N-site-doped AlN (P63mc, [S]/([S]+[N]) = 2.78%, N_S = 1.3×10²¹ cm⁻³), supercell with periodic neutral dopants, lattice constants from r2SCAN for the undoped host, m site, no spin-orbit / DFT-r2SCAN (remark: not checked against measurements) / theoretical mean in-gap impurity-band position ⟨E_IB⟩ − E_VBM (majority spin): 3.96 eV / theoretical E_min − E_VBM for the majority-spin impurity band in the gap: 3.79 eV / theoretical energy from the top of the valence band to the top of the majority-spin impurity band within the bandgap: 4.03 eV / electron filling of the in-gap majority-spin dopant band: 100 % / percentage sulfur character of the dopant-induced in-gap band in the majority spin channel: 0.0 % / projection of the spin-up (majority) in-gap impurity band onto the atoms adjacent to S: 21 %
Al-site-doped AlN (P63mc, [Si]/([Si]+[Al]) = 2.78%, N_Si = 1.3×10²¹ cm⁻³), supercell with periodic neutral dopants, lattice constants from r2SCAN for the undoped host, m site, no spin-orbit / TASK on r2SCAN geometries (remark: not checked against measurements; another form is close in energy, and other methods may prefer it) / theoretical mean in-gap impurity-band position ⟨E_IB⟩ − E_VBM (majority spin): 4.70 eV / theoretical E_min − E_VBM for the majority-spin impurity band in the gap: 4.55 eV / theoretical energy from the top of the valence band to the top of the majority-spin impurity band within the bandgap: 4.78 eV / electron filling of the in-gap majority-spin dopant band: 100 % / percentage silicon character of the dopant-induced in-gap band in the majority spin channel: 21 % / projection of the spin-up (majority) in-gap impurity band onto the atoms adjacent to Si: 32 %
InP (F-43m) at a substitutional Zr doping level of 6.1×10²⁰ cm⁻³ (In-site dopant fraction x = 3.12%), periodic charge-neutral dopants, lattice of the undoped crystal from vdW-corrected r2SCAN (rVV10), site point group -42m, no spin-orbit coupling / LAK on r2SCAN geometries (remark: not checked against measurements; another form is close in energy, and other methods may prefer it) / theoretical mean in-gap impurity-band position ⟨E_IB⟩ − E_VBM (majority spin): 1.43 eV / theoretical E_min − E_VBM for the majority-spin impurity band in the gap: 1.37 eV / theoretical energy from the top of the valence band to the top of the majority-spin impurity band within the bandgap: 1.47 eV / electron filling of the in-gap majority-spin dopant band: 100 % / percentage zirconium character of the dopant-induced in-gap band in the majority spin channel: 66 % / projection of the spin-up (majority) in-gap impurity band onto the atoms adjacent to Zr: 6 %
2H-MoS2 (space group P63/mmc) doped with 2.3×10²¹ cm⁻³ chlorine occupying 6.25% of the sulfur sites, 3D bulk layered phase, charge-neutral ordered dopants, undoped r2SCAN+rVV10 cell, 3m dopant site, no spin-orbit / LAK on r2SCAN+rVV10 geometries (remark: not checked against measurements; another form is close in energy, and other methods may prefer it; its carriers are neither clearly free nor bound) / theoretical mean in-gap impurity-band position ⟨E_IB⟩ − E_VBM (majority spin): 0.83 eV / theoretical E_min − E_VBM for the majority-spin impurity band in the gap: 0.45 eV / theoretical energy from the top of the valence band to the top of the majority-spin impurity band within the bandgap: 1.32 eV / electron filling of the in-gap majority-spin dopant band: 81 % / percentage chlorine character of the dopant-induced in-gap band in the majority spin channel: 8 % / projection of the spin-up (majority) in-gap impurity band onto the atoms adjacent to Cl: 77 %
SrTiO3 in the cubic Pm-3m structure with 6.25% of the Ti atoms replaced by Mo (1.0×10²¹ cm⁻³), periodic array of neutral dopants, at the undoped r2SCAN lattice, site symmetry m-3m, no spin-orbit coupling / LAK on r2SCAN geometries (remark: not checked against measurements; another form is close in energy, and other methods may prefer it; its carriers are neither clearly free nor bound) / theoretical mean in-gap impurity-band position ⟨E_IB⟩ − E_VBM (majority spin): 2.19 eV / theoretical E_min − E_VBM for the majority-spin impurity band in the gap: 1.96 eV / theoretical energy from the top of the valence band to the top of the majority-spin impurity band within the bandgap: 2.38 eV / electron filling of the in-gap majority-spin dopant band: 67 % / percentage molybdenum character of the dopant-induced in-gap band in the majority spin channel: 56 % / projection of the spin-up (majority) in-gap impurity band onto the atoms adjacent to Mo: 14 %
Ia-3 In2O3 with 9.5×10²⁰ Re atoms/cm³ occupying 3.12% of the In positions, ordered array of neutral impurities, 6 nearest-neighbor O, pure host's r2SCAN lattice, local symmetry -3, spin-orbit coupling neglected / HSE06 on r2SCAN geometries (remark: not checked against measurements) / theoretical mean in-gap impurity-band position ⟨E_IB⟩ − E_VBM (majority spin): 1.33 eV / theoretical E_min − E_VBM for the majority-spin impurity band in the gap: 1.19 eV / theoretical energy from the top of the valence band to the top of the majority-spin impurity band within the bandgap: 1.39 eV / electron filling of the in-gap majority-spin dopant band: 100 % / percentage rhenium character of the dopant-induced in-gap band in the majority spin channel: 64 % / projection of the spin-up (majority) in-gap impurity band onto the atoms adjacent to Re: 20 %
GaN:Pb (P63mc, [Pb] = 2.7×10²¹ cm⁻³, 6.25% of Ga sites), without spin-orbit coupling, periodic arrangement of neutral dopant atoms, undoped bulk r2SCAN cell dimensions / TASK on r2SCAN geometries (remark: not checked against measurements; its carriers are neither clearly free nor bound) / theoretical mean in-gap impurity-band position ⟨E_IB⟩ − E_VBM (majority spin): 2.54 eV / theoretical E_min − E_VBM for the majority-spin impurity band in the gap: 1.63 eV / theoretical energy from the top of the valence band to the top of the majority-spin impurity band within the bandgap: 2.88 eV / electron filling of the in-gap majority-spin dopant band: 81 % / percentage lead character of the dopant-induced in-gap band in the majority spin channel: 33 % / projection of the spin-up (majority) in-gap impurity band onto the atoms adjacent to Pb: 55 %
α-Ga2O3 (R-3c) doped with Ce on 6.25% of the Ga sites (2.6×10²¹ cm⁻³), neutral dopants in a periodic supercell, undoped r2SCAN lattice parameters, without SOC / TASK on r2SCAN geometries (remark: not checked against measurements; dopant states pin the Fermi level, so the carrier count is an estimate; the valence band edge is ill-defined) / theoretical mean in-gap impurity-band position ⟨E_IB⟩ − E_VBM (majority spin): 0.22 eV / theoretical E_min − E_VBM for the majority-spin impurity band in the gap: 0.03 eV / theoretical energy from the top of the valence band to the top of the majority-spin impurity band within the bandgap: 0.33 eV / electron filling of the in-gap majority-spin dopant band: 100 % / percentage cerium character of the dopant-induced in-gap band in the majority spin channel: 7 % / projection of the spin-up (majority) in-gap impurity band onto the atoms adjacent to Ce: 47 %
Nb_Mg-doped MgZnO2 (Pmc21) at 6.25% site fraction, 1.3×10²¹ Nb/cm³, ordered alloy, neutral dopants in a periodic supercell, undoped r2SCAN lattice parameters, without SOC / TASK on r2SCAN geometries (remark: not checked against measurements) / theoretical mean in-gap impurity-band position ⟨E_IB⟩ − E_VBM (majority spin): 3.33 eV / theoretical E_min − E_VBM for the majority-spin impurity band in the gap: 3.32 eV / theoretical energy from the top of the valence band to the top of the majority-spin impurity band within the bandgap: 3.34 eV / electron filling of the in-gap majority-spin dopant band: 100 % / percentage niobium character of the dopant-induced in-gap band in the majority spin channel: 80 % / projection of the spin-up (majority) in-gap impurity band onto the atoms adjacent to Nb: 14 %
Pb-doped InGaZnO4 (R3m, 25% of Ga sites substituted, 3.1×10²¹ cm⁻³), layered Ga/Zn ordering, periodically repeated neutral impurities, r2SCAN lattice of the pure host crystal, spin-orbit coupling not included / TASK on r2SCAN geometries (remark: not checked against measurements; its carriers are neither clearly free nor bound) / theoretical mean in-gap impurity-band position ⟨E_IB⟩ − E_VBM (majority spin): 1.96 eV / theoretical E_min − E_VBM for the majority-spin impurity band in the gap: 1.04 eV / theoretical energy from the top of the valence band to the top of the majority-spin impurity band within the bandgap: 2.24 eV / electron filling of the in-gap majority-spin dopant band: 87 % / percentage lead character of the dopant-induced in-gap band in the majority spin channel: 36 % / projection of the spin-up (majority) in-gap impurity band onto the atoms adjacent to Pb: 51 %